Computed values

a mean-field microkinetic model on rev-vdW-DF2 (worse than guessing on published processes) gives TiSi2 growth on the Si-terminated (111) surface of C54-phase TiSi2 by thermal ALD (Ti(CH3)Cl3 first, SiH2I2 second) (doses: 10 Pa for 2 s then 100 Pa for 10 s, with 5 s purges) (remark: this model missed its lab check; the model has no sink for the precursor's carbon, so any that stays limits growth; saturation is unsure, as dense layers rebuild the surface; no growth of TiSi2, with solid C favoured; that may be false, as this functional puts deposition too far uphill) a net Si loading per cycle at T = 100 °C of 0.00 atoms/nm², a net Ti loading per cycle at T = 100 °C of 0.00 atoms/nm², a net Si loading per cycle at T = 200 °C of 0.00 atoms/nm², a net Ti loading per cycle at T = 200 °C of 0.00 atoms/nm², a net Si loading per cycle at T = 300 °C of 0.00 atoms/nm² and a net Ti loading per cycle at T = 300 °C of 0.00 atoms/nm².
r²SCAN gives an O atom (bonded to 3 In and 1 Ga; 3.62 Å from the defect) at an O vacancy holding one H (charge -1; as H on metal; the missing O was bonded to 2 In and 1 Ga; nearest metals Ga at 1.5 Å, In at 1.7 Å, In at 2.3 Å, Ga at 3.8 Å and In at 3.9 Å) in amorphous In-Ga-Zn oxide (In:Ga:Zn = 2:1:1) (remark: not checked against measurements; a learned potential made the glass; metals trap two of the electrons, and in HSE06 such forms are almost never as stable as charge +1; without the cell's charged background, about 0.2 eV higher per unit of positive charge; with the core hole its sign may differ) an initial-state ΔBE(O 1s) vs. the O mean in the defect-free film of -0.41 eV and a ΔEB(O 1s, initial state) with respect to the same site in the defect-free cell of -0.05 eV.
a collision-limit estimate on CCSD(T)//PBE0-D3(BJ) gives the gas-phase reaction GaCl3(SMe2) → GaCl3 + Me2S (remark: not checked against measurements) a log10 of an upper bound on the high-pressure rate constant in s⁻¹ at 200 °C of 5.9, a log10 of an upper bound on the high-pressure rate constant in s⁻¹ at 300 °C of 8.0 and a log10 of an upper bound on the high-pressure rate constant in s⁻¹ at 400 °C of 9.4.
r2SCAN molecular dynamics predicts that a struck O lattice atom in HfO2 (monoclinic baddeleyite structure, axes a < b < c, β = 99°, bonded to 4 Hf, 192-atom cell at 0 K, kicked along [0.99 -1 -0.94], 71° from pointing at a bonded neighbour, on a line that passes 0.1 Å from the O atom 3.6 Å ahead, one trajectory after a recoil of 14.3 eV) (remark: may be off, as a trajectory didn't conserve energy well) has an E_kin of the PKA at 2.58 fs of 13.76 eV, an E_kin of the PKA at 4.34 fs of 13.00 eV, an E_kin of the PKA at 6.15 fs of 12.08 eV, an E_kin of the PKA at 9.01 fs of 10.38 eV, an E_kin of the PKA at 13.26 fs of 7.53 eV and an E_kin of the PKA at 18.42 fs of 4.54 eV.
harmonic transition-state theory on RPBE//rev-vdW-DF2 predicts that the MoI2* + H* → MoI* + HI* step on the (111) surface of Mo (remark: a much lower path may exist; no saddle was found on the path) has a log10 of the site-normalized forward rate constant in s⁻¹ at unit coverages, 200 °C of -13.2, a log10 of the site-normalized forward rate constant in s⁻¹ at unit coverages, 300 °C of -8.0, a log10 of the site-normalized forward rate constant in s⁻¹ at unit coverages, 400 °C of -4.3 and a log10 of the backward rate constant in site⁻¹ s⁻¹ at 300 °C and unit coverages of 12.5.
transition-state theory on r2SCAN+rVV10 predicts that tetrakis(dimethylamido)zirconium adsorbed on SiOCH model surface of methylated a-SiO2 (2.8 Si-CH3/nm², 1.4 OH/nm²) (1.45 nm² supercell, gas pressure 10 Pa) (remark: not checked against measurements; one patch of a glass that a learned potential made; the slab may have a lower form) has a common logarithm of the fraction of sites occupied by the intact molecule at equilibrium at 250 °C, disregarding reactions of -7.4.
HSE06 ΔSCF on r2SCAN+rVV10 geometries gives a surface O atom (bonded to 6 La; 3.2 Å below the surface's top heavy atom; one of 2 alike) of hydroxylated hexagonal La2O3(0001), with 10.0 OH per nm² (remark: its lab check passed, but had no case like this; one of several forms of this termination; the surface is metastable, as it has a lower form; a little less sure, as it converged slowly) an O 1s XPS binding energy on the vacuum scale with single-line experimental calibration of 531.74 eV.
HSE06 on r2SCAN geometries gives an O atom (neighbours In at 2.07 Å (which has 5 O), In at 2.07 Å (4 O), In at 2.09 Å (6 O); 3.92 Å from the defect) at an O vacancy holding one H (charge 0; as H on metal; the missing O was bonded to 1 In, 1 Ga and 1 Zn; nearest metals Ga at 1.8 Å, Zn at 1.9 Å, In at 2.7 Å, Zn at 3.0 Å and Zn at 3.3 Å) in amorphous 2:1:2 indium-gallium-zinc oxide (remark: a learned potential made the glass; it may ionize in a larger cell; this form is never the stable one in HSE06) a Ns↑ − Ns↓ in the atom's PAW sphere of 0.007 electrons and a p contribution to the atom's net spin in its projector augmented-wave (PAW) sphere of 0.049 electrons.